When the Ag-doped Σ5 (210)[001] symmetric tilt grain boundary in bcc W (1.11 solute atoms per nm²) is calculated with RPBE (remark: the same calculation in r2SCAN missed its lab check), the solute segregation energy from its most stable site in bulk W to the most favourable segregation site (negative for exothermic segregation) is -1.40 eV.